Calculated properties

amorphous indium gallium zinc oxide with an atomic ratio of In:Ga:Zn = 5:1:3, O atom (bonded to 3 In and 1 Zn; 3.00 Å from the defect) at two interstitial H from a split H2 (charge 0; as one H on metal and a hydroxyl; the metals nearest to either H are Zn at 1.7 Å, Zn at 2.0 Å, In at 2.5 Å, In at 2.6 Å and In at 2.6 Å)
functional: HSE06 on r2SCAN geometries
remark: such values missed their lab check; a learned potential made the glass
quadrupole coupling C_Q of ¹⁷O: 2.45 MHz

amorphous form of InGaZnO4, O atom (bonded to 2 In and 1 Zn; 2.79 Å from the defect) at an O vacancy holding one H (charge -1; as H on metal; the missing O was bonded to 3 In; nearest metals In at 1.7 Å, In at 1.8 Å, In at 2.2 Å, Zn at 3.1 Å and In at 3.2 Å)
functional: r2SCAN
remark: such values missed their lab check; a learned potential made the glass; it may ionize in a larger cell; metals trap two of the electrons, and in HSE06 such forms are almost never as stable as charge +1
quadrupole coupling C_Q of ¹⁷O: 4.11 MHz
field-gradient asymmetry η: 0.78

amorphous InGaO_x (In/Ga = 2/1), O atom (bonded to 4 In; 3.67 Å from the defect) at interstitial H (charge -1; as a hydroxyl; nearest metals Ga at 2.5 Å, In at 2.5 Å, In at 2.9 Å, In at 2.9 Å and Ga at 2.9 Å)
functional: HSE06 on r2SCAN geometries
remark: such values missed their lab check; a learned potential made the glass; metals trap two of the electrons, and in HSE06 such forms are almost never as stable as charge +1; includes a lasting rearrangement of the glass
quadrupole coupling C_Q of ¹⁷O: 2.38 MHz

amorphous form of In2O3, O atom (bonded to 4 In; 3.70 Å from the defect) at interstitial H (charge -1; as a hydroxyl; nearest metals In at 2.5 Å, In at 2.6 Å, In at 2.6 Å, In at 2.7 Å and In at 3.0 Å)
functional: LAK on r2SCAN geometries
remark: such values missed their lab check; a learned potential made the glass; it may ionize in a larger cell; metals trap two of the electrons, and in HSE06 such forms are almost never as stable as charge +1; includes a lasting rearrangement of the glass
quadrupole coupling C_Q of ¹⁷O: 2.74 MHz

amorphous InZnO_x (In/Zn = 1/5), O atom (bonded to 5 Zn at 2.02 to 2.16 Å), defect-free, quenched sample 5
functional: LAK on r2SCAN geometries
remark: such values missed their lab check; a learned potential made the glass
quadrupole coupling C_Q of ¹⁷O: 2.16 MHz

amorphous indium gallium zinc oxide with an atomic ratio of In:Ga:Zn = 4:1:1, O atom (neighbours Zn at 1.89 Å (which has 3 O), Ga at 1.94 Å (5 O), Zn at 2.09 Å (4 O), In at 2.17 Å (6 O); 2.84 Å from the defect) at an O vacancy holding one H (charge +1; as H on metal; the missing O was bonded to 3 In and 1 Zn; nearest metals In at 2.2 Å, In at 2.3 Å, Zn at 2.5 Å, In at 2.6 Å and Ga at 3.3 Å)
functional: HSE06 on r2SCAN geometries
remark: such values missed their lab check; a learned potential made the glass
quadrupole coupling C_Q of ¹⁷O: 3.98 MHz
field-gradient asymmetry η: 0.50

amorphous indium gallium zinc oxide with an atomic ratio of In:Ga:Zn = 1:1:2, O atom (bonded to 2 In and 2 Zn; 3.72 Å from the defect) at an O vacancy (charge 0; the missing O was bonded to 1 Ga and 2 Zn; nearest metals Zn at 1.6 Å, Ga at 1.6 Å, Zn at 2.1 Å, Zn at 3.3 Å and Ga at 3.3 Å)
functional: HSE06 on r2SCAN geometries
remark: such values missed their lab check; a learned potential made the glass; includes a lasting rearrangement of the glass
quadrupole coupling C_Q of ¹⁷O: -3.46 MHz

amorphous indium gallium zinc oxide with an atomic ratio of In:Ga:Zn = 3:2:1, O atom (bonded to 1 In and 2 Ga; to 2 In and 2 Ga without the defect; 2.45 Å from the defect) at an O vacancy holding two H (charge +2; as one H on metal and a hydroxyl; the missing O was bonded to 3 In and 1 Ga; nearest metals In at 2.1 Å, In at 2.2 Å, Ga at 2.4 Å, In at 2.4 Å and Ga at 3.7 Å)
functional: LAK on r2SCAN geometries
remark: such values missed their lab check; a learned potential made the glass; the sign means little, as η is near 1
quadrupole coupling C_Q of ¹⁷O: 3.33 MHz

amorphous GaZnO_x (Ga/Zn = 5/1), O atom (bonded to 2 Ga and 1 Zn at 1.86 to 1.93 Å), defect-free, quenched sample 7
functional: r2SCAN with semicore states
remark: such values missed their lab check; a learned potential made the glass
quadrupole coupling C_Q of ¹⁷O: 5.49 MHz

amorphous InZnO_x (In/Zn = 1/3), O atom (bonded to 1 In and 3 Zn; to 1 In and 2 Zn without the defect; 2.96 Å from the defect) at an O vacancy holding one H (charge +1; as H on metal; the missing O was bonded to 4 Zn; nearest metals Zn at 1.9 Å, Zn at 2.0 Å, Zn at 2.0 Å, Zn at 3.0 Å and Zn at 3.5 Å)
functional: LAK on r2SCAN geometries
remark: such values missed their lab check; a learned potential made the glass
quadrupole coupling C_Q of ¹⁷O: 4.49 MHz

amorphous indium gallium zinc oxide with an atomic ratio of In:Ga:Zn = 1:3:2, O atom (neighbours Ga at 1.78 Å (which has 3 O), Zn at 2.01 Å (5 O), In at 2.12 Å (5 O); 2.69 Å from the defect) at an O vacancy holding one H (charge +1; as H on metal; the missing O was bonded to 2 Ga and 1 Zn; nearest metals Ga at 1.8 Å, Ga at 1.9 Å, Zn at 2.2 Å, Ga at 2.9 Å and Zn at 3.4 Å)
functional: HSE06 on r2SCAN geometries
remark: such values missed their lab check; a learned potential made the glass
quadrupole coupling C_Q of ¹⁷O: 4.88 MHz
field-gradient asymmetry η: 0.89

amorphous indium gallium zinc oxide with an atomic ratio of In:Ga:Zn = 1:4:1, O atom (bonded to 3 Ga; 2.62 Å from the defect) at an O vacancy (charge +2; the missing O was bonded to 2 Ga and 1 Zn; nearest metals Ga at 2.2 Å, Zn at 2.5 Å, Ga at 2.9 Å, Ga at 3.0 Å and Ga at 3.2 Å)
functional: HSE06 on r2SCAN geometries
remark: such values missed their lab check; a learned potential made the glass; includes a lasting rearrangement of the glass
quadrupole coupling C_Q of ¹⁷O: 5.82 MHz

amorphous InGaO_x (In/Ga = 1/2), O atom (bonded to 1 In and 2 Ga; 3.63 Å from the defect) at an O vacancy (charge 0; the missing O was bonded to 1 In and 2 Ga; nearest metals Ga at 1.5 Å, In at 1.5 Å, Ga at 2.5 Å, Ga at 3.3 Å and In at 3.4 Å)
functional: r2SCAN
remark: such values missed their lab check; a learned potential made the glass
quadrupole coupling C_Q of ¹⁷O: 5.36 MHz
field-gradient asymmetry η: 0.46

amorphous indium gallium zinc oxide with an atomic ratio of In:Ga:Zn = 2:1:1, O atom (bonded to 4 In; 2.72 Å from the defect) at interstitial H (charge +1; as a hydroxyl; nearest metals In at 2.5 Å, In at 2.5 Å, Ga at 2.5 Å, Ga at 2.5 Å and In at 2.9 Å)
functional: LAK on r2SCAN geometries
remark: such values missed their lab check; a learned potential made the glass
quadrupole coupling C_Q of ¹⁷O: 1.35 MHz

amorphous indium gallium zinc oxide with an atomic ratio of In:Ga:Zn = 2:1:3, O atom (bonded to 2 In and 2 Zn; 2.88 Å from the defect) at interstitial H (charge +1; as a hydroxyl; nearest metals In at 2.7 Å, In at 2.8 Å, Zn at 2.8 Å, Zn at 2.8 Å and Ga at 3.1 Å)
functional: LAK on r2SCAN geometries
remark: such values missed their lab check; a learned potential made the glass; includes a lasting rearrangement of the glass
quadrupole coupling C_Q of ¹⁷O: -3.58 MHz

amorphous InGaO_x (In/Ga = 1/5), O atom (bonded to 3 Ga; 3.18 Å from the defect) at an O vacancy (charge +2; the missing O was bonded to 3 Ga; nearest metals Ga at 2.1 Å, Ga at 2.4 Å, Ga at 3.0 Å, Ga at 3.1 Å and Ga at 3.6 Å)
functional: r2SCAN
remark: such values missed their lab check; a learned potential made the glass; includes a lasting rearrangement of the glass
quadrupole coupling C_Q of ¹⁷O: -3.50 MHz
field-gradient asymmetry η: 0.86